DFT results

crystal; symmetry; case; method; remark; result
SrIn2O4; Pnma; (001) surface; G₀W₀@r²SCAN, with the vacuum from r²SCAN; -; "ionization energy (G0W0) 7.13 eV; EA (G0W0) 3.27 eV"
CaMgTi2O6; Pmc21; -; HSE; -; theoretical direct band gap 4.17 eV
trinickel boride; Pnma; face: (1 0 1); r²SCAN+rVV10; -; "surface energy of the most stable (101) termination 2.83 J/m^2; work function Φ of the (101) surface (lowest-energy termination) 4.80 eV"
TiV3C; Pnma; (103) surface; r²SCAN; -; surface energy per unit area 2.72 J/m^2
Ag3BeTe4(111) surface; I-42m; -; r²SCAN; -; surface energy per unit area 0.19 J/m^2
orthorhombic barium titanate; -; Na_i; r²SCAN, against HSE06's band edges; with a trapped carrier that spread in a larger cell; "donor energy level below the bottom of the conduction band 0.11 eV; depth of the defect's deepest level from the nearer band edge 0.11 eV"
Ba2PdSi; R3m; -; r²SCAN+rVV10; -; B_0 18 GPa
Y6Bi17PtO36; P1; -; r²SCAN; the magnetic order is undecided; net spin moment 0.02 Bohr magnetons per atom
Rb2NaAu2(110) surface; Immm; slab: large; r²SCAN; -; energy of adsorption of OOH (r²SCAN meta-GGA) 1.85 eV
Tl2Pb2Te3; C2/c; -; r²SCAN+rVV10; -; "ρ 7.86 g/cm³; E_compound − E_competing phases 84 meV/atom; cohesive energy per atom 2.96 eV/atom"
ScZr5N4(100) surface; C2/m; -; GGA-PBEsol; -; surface energy per unit area 1.59 J/m^2
galena (lead sulfide); Fm-3m; Co_i; the study of a defect (r²SCAN+rVV10, against HSE06's band edges); -; "ΔE_f of the defect at midgap under optimal growth conditions for its formation 1.48 eV; ΔE_f of the interstitial (E_F at mid-gap, μ of the pure element) 1.48 eV"